DFT results

Compound & Space group & System & measured & Theory & Remark & Result \\
\hline
Ca2SnSe4 & Pbam & - & - & r²SCAN+D3(BJ)-ATM & - & electron effective mass 0.29 electron masses \\
rutile SnO2 & P42/mnm & +3.6% biaxial strain in the (110) plane & unstrained SnO2 (rutile, P42/mnm): band gap = 3.7 eV (0 K) & Hartree-Fock & - & calculated band gap 11.08 eV \\
Na$_{6}$OSe$_{2}$ & P$\bar{3}$m1, #164 & - & - & PBEsol & - & electron effective mass 0.20 electron masses \\
La$_{4}$Pt$_{3}$O$_{8}$ & I4/mmm, #139 & - & - & PBEsol & - & bulk modulus 147 GPa \\
MnCo4Ga3 & R-3m & -3.6% biaxial strain in the (0001) plane & - & r²SCAN+rVV10 & - & density of states within about 0.2 eV of the Fermi level 0.506 states/eV per atom; spin polarisation near the Fermi level 36.71 %; largest spin moment on one atom 3.176 μB; energy relative to the unstrained cell 41.28 meV/atom; mean in-plane stress, positive in tension -16.50 GPa \\
GaAl$_{4}$N$_{2}$As$_{3}$ & I$\bar{4}$m2, #119 & - & - & PBEsol & - & bulk modulus 101 GPa \\
NiAuCu$_{2}$Sn$_{8}$ & I4/mmm, #139 & - & - & r²SCAN+rVV10 & - & density of states within about 0.4 eV of the Fermi level 0.407 states/eV per atom \\
In$_{3}$Al$_{2}$As$_{5}$ & R3m, #160 & - & - & WC & doubtful: the gap is so narrow that the bands may be crossed or inverted & calculated band gap 0.10 eV \\